Simulation summary

GGA-PBEsol predicts that a neutral Li vacancy in LiAgCl2 (I-42d) (32-atom cell) has a total spin magnetic moment of the cell of 0.936 μ_B and a largest on-site spin moment of 0.105 μ_B.

rMS-RPBEl predicts that a Mo substitutional on Nb (Mo_Nb) in NbVO5 (Pmn2_1) (Mo doping level: 25%) has a total spin magnetic moment of the cell of 1 μ_B and a largest on-site spin moment of 0.913 μ_B.

WC gives a neutral Ag interstitial in Ba3LaRu2O9 (P63/mmc) (30-atom cell) a total spin magnetic moment of the cell of 5 μ_B and a largest on-site spin moment of 0.944 μ_B.

N12 predicts that a neutral native Ag interstitial (Ag_i) in AgCuF6 (P312) (cell size N_atoms = 24) has a total spin magnetic moment of the cell of 1.004 μ_B and a largest on-site spin moment of 0.493 μ_B.

HISS predicts that a vanadium substitutional on Hg in beta-mercury sulfide (1 in every 27 substituted) has a total spin magnetic moment of the cell of 3 μ_B and a largest on-site spin moment of 1.843 μ_B.

PBEsol+D3 gives a Ge substitutional on B (Ge_B) in Al2BP2As (I-4m2) (1 in every 5 substituted) (remark: doubtful) a total spin magnetic moment of the cell of 0.170 μ_B and a largest on-site spin moment of 0.016 μ_B.

r²SCAN gives a neutral vacant I site (Va_I) in K2TeI4 (I4/mmm) (cell size N_atoms = 28) a total spin magnetic moment of the cell of 0.999 μ_B and a largest on-site spin moment of 0.369 μ_B.

r²SCAN predicts that a Cu substitutional on Mg (Cu_Mg) (site 1 of 3) in Mg3Ga2SnO8 (Cm) (1 in every 6 substituted) has a total spin magnetic moment of the cell of 1 μ_B and a largest on-site spin moment of 0.708 μ_B.

LDA gives a Nb substitutional on Ge (Nb_Ge) in orthorhombic germanium selenide (Nb doping level: 6.25%) (remark: doubtful: the moment doesn't fit the electron count, so bands are partly filled on this k-mesh) a total spin magnetic moment of the cell of 2.889 μ_B and a largest on-site spin moment of 1.937 μ_B.

HISS gives a W substitutional on Sn (W_Sn) in α-PbO2-type tin dioxide (1 in every 8 substituted) a total spin magnetic moment of the cell of 2 μ_B.

N12 predicts that a neutral H vacancy in LiBaOH (P4/nmm) (32-atom cell) has a total spin magnetic moment of the cell of 1 μ_B and a largest on-site spin moment of 0.016 μ_B.

rMS-RPBEl predicts that a Bi substitutional on Co (Bi_Co) in Co4B6O13 (I-43m) (1 in every 8 substituted) (remark: not the ground state) has a total spin magnetic moment of the cell of 20 μ_B and a largest on-site spin moment of 2.658 μ_B.